{"compound": "Ga2Au2TeSe3", "space_group": "No. 5", "method": "DFT-PBEsol", "remark": "doubtful: the cell and its end members may not have kept one structure", "ΔH_mix relative to AuGaTe2 (I-42d) and AuGaSe2 (I-42d) [meV per atom]": 5.507}